Simulation summary

amorphous In-Ga-Zn oxide (In:Ga:Zn = 1:3:2)
functional: r²SCAN
remark: a learned potential made the glass
P(CN = 4) for In: 3 %
P(CN = 5) for In: 53 %
P(CN = 6) for In: 44 %